a substitutional chlorine impurity (Cl_O) in low-density (5.24 g cm⁻³) amorphous InGaZnO4 (at the oxygen site bound to gallium at 1.86 and 1.90 Å and to zinc at 2.03 and 2.27 Å prior to defect formation) was studied in DD-PBE0 (remark: a learned potential made the glass; not checked against measurements; one site in one model; it settled at another place or with other bonds; includes a lasting rearrangement of the glass), where its Fermi level, counted upwards from the conduction band minimum, at which the ion takes two electrons and parts into a neutral O vacancy and a distant ion (charge +1) equals 0.05 eV.